First-principles data

Within HSE06 on r2SCAN geometries, a Ga atom (bonded to 4 O; 3.06 Å from the defect) at an O vacancy (charge +2; the missing O was bonded to 1 Ga and 2 Zn; nearest metals Ga at 2.0 Å, Ga at 3.0 Å, Zn at 3.0 Å, Zn at 3.0 Å and Ga at 3.1 Å) in melt-quenched amorphous InGaZnO4 (quench rate 270 K/ps) (remark: such values missed their lab check; a learned potential made the glass; includes a lasting rearrangement of the glass) is found to have a quadrupole coupling C_Q of ⁷¹Ga of 26.5 MHz.